First-principles data

When Al4Sr (I4/mmm) is calculated with DFT-PBEsol, the density of states within about 0.4 eV of the Fermi level is 0.293 states/eV per atom.
When the neutral strontium vacancy (V_{Sr}) in NbTiSr2O6 (Fm-3m) (30-atom cell) is calculated with DFT-PBEsol, the density of states within about 0.4 eV of the Fermi level is 0.129 states/eV per atom.